DFT results

[r2SCAN meta-GGA] orthorhombic Y3Au4Sn4 (#71): 4d-projected electron count per Y site in the occupied bands = 2.1, band center ε_4d − EF of occupied Y states = -2.55 eV, 5d-projected electron count per Au site in the occupied bands = 9.6, band center ε_5d − EF of occupied Au states = -5.26 eV, 5s-projected electron count per Sn site in the occupied bands = 1.4, band center ε_5s − EF of occupied Sn states = -8.11 eV
[r2SCAN+rVV10] monoclinic LiRuBr6 (#12): net magnetization = 0.00 μ_B/atom
[r2SCAN+rVV10] orthorhombic LaSbTe (#62): position of the reflectivity dip = 570 nm, reflectivity at the dip = 32 %
[r2SCAN meta-GGA] TmCoGe (Pnma): shear modulus of elasticity = 71.9 GPa, E = 175 GPa, negative ratio of transverse to axial strain = 0.22, calculated density = 9.79 g cm⁻³, B = 103 GPa, AU = 0.30
[r2SCAN meta-GGA] tetragonal Ba2PdPt3As4 (#115): 4s-projected electron count per As site in the occupied bands = 1.7, band center ε_4s − EF of occupied As states = -11.31 eV, 4p-projected electron count per As site in the occupied bands = 3.8, band center ε_4p − EF of occupied As states = -3.75 eV
[r2SCAN meta-GGA] trigonal FeCoGa (#164): first-neighbor distance r(Co–Ga) = 2.43 Å, shortest Fe–Fe bond length = 2.48 Å
[r2SCAN meta-GGA] cubic TiIrCuAl (#216): bulk modulus B = 196 GPa
[r2SCAN meta-GGA] Ba4Zn2Ga (R-3m): net magnetization = 0.09 μ_B/atom
[r2SCAN meta-GGA] Sr3Ga5 (Cmcm): mean imaginary dielectric constant ε₂ due to interband transitions at wavelengths of 800 to 2500 nm = 22
[r2SCAN meta-GGA] hexagonal RbNaHg4 (#191): real part of the dielectric function at 633 nm = 1.1, ε2 at 633 nm = 11
[r2SCAN meta-GGA] orthorhombic BaNi2Al3 (#63): V/N = 18.0 Å3/atom
[r2SCAN meta-GGA] rhombohedral DyCoH6 (#166) (remark: 4f levels left out): E above hull = 0.0 meV/atom, calculated density = 6.49 g cm⁻³
[r2SCAN meta-GGA] monoclinic Tl2USi4O12 (#15): E above hull = 0.0 meV/atom, cohesive energy per atom = 6.04 eV per atom, calculated density = 5.19 g cm⁻³, heat of formation with spin-orbit effects included = -2.745 eV per atom
[r2SCAN meta-GGA] Zr3Fe (C2/m): logarithmic derivative of the magnetic moment with respect to volume = 2.24, B = 99.0 GPa
[r2SCAN meta-GGA] tetragonal YPd2Al2 (#129): real part of the dielectric function at 633 nm = -11, ε2 at 633 nm = 8.2
[r2SCAN+rVV10] stannite Cu2HgSiTe4 (#121): energy offset between the first and second valence bands = 0.00 eV